First-principles data

[r2SCAN+rVV10] ScKS2 [R-3m]: ρ = 2.71 g cm⁻³, ΔE vs. competing phases = -102 meV atom⁻¹, cohesive energy of the solid = 4.88 eV per atom
[r²SCAN] CaTi2O4 [Cmcm], (110) surface: γ_surf = 1.37 J/m^2
[r²SCAN] ordered Sr0.5Ca0.5Ge0.5Si3.5Ta2O14 [P1]: ρ = 4.35 g cm⁻³, cohesive energy of the solid = 6.62 eV per atom
[Eliashberg theory (on r2SCAN's linear response, with PBEsol's spin-orbit correction)] BiIn2Te [P4/mmm], spin-orbit: if heavy: clean-limit coherence length (r2SCAN, with any SOC correction) = 190 nm, r2SCAN Fermi-surface spread of the superconducting gap Δ_k, including any spin-orbit correction = 30 %, r2SCAN λ⟨ω²⟩ with spin-orbit correction where applied = 62 meV²
[r2SCAN+rVV10] ordered Mg0.75Zn0.25Sb2 [C222]: atomic volume = 29.8 Å^3/atom
[HSE06+D3] Ge3TeSe2 [P3m1]: calculated electronic band gap = 0.67 eV
[r²SCAN] Ru2Ba7O12 [P21]: maximum on-site magnetic moment = 1.54 Bohr magnetons, spontaneous magnetization = 0.00 T, energy of the lowest non-ferromagnetic order relative to the ferromagnetic state = -8 meV per magnetic atom
[HSE06] ZnGe2O5 [Pmma]: calculated electronic band gap = 3.47 eV
[strained cells' stresses (r2SCAN+rVV10)] Sn2ZrSe4 [C2/m]: longitudinal modulus M passed to AMSET = 33 GPa
[Meep, on r2SCAN] AlRu2Ge [Fm-3m]: contrast of the reticle's dense line/space pattern = 99.8 %, mask ΔBF between two pitches = 12.3 nm
[r2SCAN+rVV10] Al2Te5 [I4/m]: shear modulus = 21 GPa, Young's modulus E = 48 GPa
[DD-r2SCANH with spin-orbit coupling] LaB3O6 [P21/c]: calculated electronic band gap = 8.41 eV